| compound | functional | remark | result |
|---|---|---|---|
| Hf3Te2 homobilayer | r²SCAN+rVV10 | - | perpendicular interlayer spring constant per unit area (k_⊥) 59.7 GPa/nm; shear stiffness 26.3 GPa/nm; gap between the layers' outermost nuclei 3.085 Å |
| FePt (100) [P4/mmm]/BN (0001) [P63/mmc] junction | r²SCAN+rVV10 | this method failed a lab check: work of separation | ideal work of separation (W_sep) 0.70 J/m2 |
| interface of Sr0.5Pb0.5Zr0.75Sn0.25O3 with Sr0.5Ba0.5ZrO3 (substrate: Sr0.5Pb0.5Zr0.75Sn0.25O3(001)) | a dielectric-dependent hybrid with spin–orbit coupling | this method failed a lab check: barrier for electrons | conduction band offset (second layer relative to the first layer) -0.030 eV |
| Sb2Te2Se on SnS2 | r²SCAN+rVV10 | - | interlayer binding energy per unit area 13.60 meV/Å²; interlayer distance d 3.504 Å; interface dipole -0.158 eV |
| Pa-3 RuTe2(111) on R3m ZrCl2(0001) | r²SCAN+rVV10 with HSE06 band edges | - | valence band offset (film relative to the substrate) -0.73 eV; conduction band offset (film relative to the substrate) -1.40 eV |
| CdSnP2 (101) [I-42d]/ZnSnP2 (101) [I-42d] heterostructure, fit 3 | DFT-HSE06 | not checked against measurements | valence band offset (film relative to the substrate) -0.02 eV; conduction band offset (film relative to the substrate) -0.53 eV |
| WTe2 (001) [Pmn21]/CuGaS2 (101) [I-42d] | r²SCAN+rVV10 with HSE06 band edges | this method failed a lab check: a barrier's change between two metals on one substrate | Schottky barrier to the conduction band 1.46 eV; Schottky barrier to the valence band 0.72 eV |
| TiTe2 (0001) [P-3m1]/ScPtSb (110) [F-43m] | r²SCAN+rVV10 with HSE06 band edges | this method failed a lab check: a barrier's change between two metals on one substrate | Schottky barrier to the conduction band 0.94 eV; Schottky barrier to the valence band -0.17 eV |
| Al2O3 with a largely disordered Tl3Ru overlayer | DFT-r2SCAN | a learned potential made the glass | work function of the metal surface exposed by separating the interface 3.681 eV; unrelaxed work of adhesion 0.497 J/m2 |
| Ti5Si4 (100) [P41212]/SrY2O4 (100) [Pnma] | r²SCAN+rVV10 with HSE06 band edges | this method failed a lab check: a barrier's change between two metals on one substrate | Schottky barrier to the conduction band 1.30 eV; Schottky barrier to the valence band 4.00 eV |
| monolayer WS2/Cr (100) | r²SCAN+rVV10 | the sheet didn't stay whole | rigid work of separation 2.758 J/m2; monolayer–substrate separation 2.016 Å; WF of the contact 4.148 eV; sheet-induced vacuum level shift 0.533 eV |
| Pt2Te3 (0001) [R-3m]/Si (111) [Fd-3m] junction | r²SCAN+rVV10 | - | minimum interfacial distance 2.73 Å |